Computed values

aqueous [Ti(PO4)(OH)3(H2O)]²⁻, distorted octahedral, singlet, ligand bound by 2 phosphoryl O; ligand, in any protonation state: phosphate by ωB97M-V/SMD//B3LYP-D4 with no outer waters -> intrinsic atomic orbital charge on Ti 1.46 e, intrinsic atomic orbital charge on the PO4 ligand -2.19 e, intrinsic atomic orbital charge on the water ligand 0.04 e, mean intrinsic atomic orbital charge per hydroxide ligand -0.44 e, intrinsic atomic orbital charge on the most positive H 0.413 e
α-quartz SiO2(0001) with 9.7 F per nm², surface Si atom (bonded to 2 F and 2 O; 1.3 Å below the surface's top heavy atom; one of 7 alike) by r2SCAN on r2SCAN+rVV10 geometries -> Bader charge of Si (ground state) 3.26 e, Bader charge of Si (with the core hole, counting its charge) 3.58 e
reaction tmeda* → CH3N(CH3)CH2CHN(CH3)CH3* + H* on Al/Co-terminated CoAl(110), tmeda: tetramethylethylenediamine by optB88-vdW//rev-vdW-DF2 (remark: not checked against measurements) -> reaction energy (each species adsorbed separately) -0.39 eV
clean NiSi(010) surface (indexed in Pnma with b as the shortest axis), surface Ni atom (bonded to 4 Si, and to C and Al of the adsorbate; 0.2 Å above the adsorbate-free surface's top heavy atom) beside reacted AlEt3 (split into C4H10Al (on Ni) and C2H5 (on Si)), coverage 0.89 per nm² by r2SCAN on r2SCAN+rVV10 geometries (remark: the thin slab distorts; the surface is metastable, as it has a lower form; other products may be lower) -> Bader charge of Ni (ground state) -0.54 e, Bader charge of Ni (with the core hole, counting its charge) -0.12 e
reaction in water in which the HO2⁻ anion oxidizes the Ge–H bond of GeF3-H, 3 further explicit waters, etchant at 1 mol/L, multistep oxidation by B3LYP-D4/C-PCM (remark: this method missed its lab check; ωB97M-V's barriers for Ge and SiGe are far above those from measured etch rates) -> Gibbs energy rise at 25 °C (between the two points that set ωB97M-V's barrier) 102.3 kJ/mol
free-standing (100) slab of polar orthorhombic (Pca21) HfO2 with 6 cation layers, polar axis c, with 2 HF taken up on each face per 25 Å² cell by LDA on r2SCAN+rVV10 geometries (remark: not checked against measurements) -> surface energy (mean of both faces, relative to the crystal and free HF at 0 K) -1.1 J/m², energy relative to the bulk monoclinic (P21/c) phase and free HF at 0 K -234.3 meV per cation, energy of the crystal that it was cut from relative to the bulk monoclinic (P21/c) phase 48.6 meV per cation, energy change from the bare film (per HF taken up, negative if favorable) -2.356 eV
orthorhombic hafnium disilicide in Cmcm, Hf–Si vacancy pair by r2SCAN (remark: not checked against measurements) -> binding energy (positive if they attract) (Si vacancy and Hf vacancy) -0.36 eV
H2S adsorbed on Mo(110), with half a layer of O in threefold hollows (2×1), coverage 0.89 per nm², intact by r2SCAN+rVV10 (remark: at best metastable, as a reacted form is lower in r2SCAN+rVV10) -> deformation energy of the surface 0.14 eV, deformation energy of the adsorbate 0.01 eV, interaction energy of the deformed adsorbate and surface -0.95 eV, nonlocal dispersion term of the adsorption energy -0.24 eV, zero-point energy change on adsorption 0.08 eV, highest harmonic wavenumber of the adsorbate 2626 cm-1
NiCl2(10-14), reaction Ni(OCH3)* + Cl* + CH3OH(g) → Ni(OCH3)2* + HCl(g) at a top Ni atom (originally bonded to 5 Cl), 1.44 nm² cell by rev-vdW-DF2//r2SCAN+rVV10 (remark: not checked against measurements; its electronic state is in doubt) -> reaction energy of the ligand's uptake 0.51 eV
Cu50Si50 (amorphous), melt-quenched, atoms at rest by LDA + Kubo-Greenwood on PBEsol geometries (remark: the same calculation in r2SCAN missed its lab check on glasses; a learned potential made the glass) -> residual resistivity 126 μΩ cm
orthorhombic HZO in Cmmm, lead on the zirconium site (Pb_Zr) by DD-RSH-CAM (remark: this charge state isn't settled) -> distance from the Pb atom to its nearest neighbour, O (charge -2) 2.33 Å, displacement of the Pb atom from the lattice site (charge -2) 0.00 Å
orthorhombic Nb2B3 in Cmcm, r2SCAN structure, axes c < a < b by HSE06 -> ballistic conductance per area (across the (111) plane) 0.724 ×10¹⁵ S/m²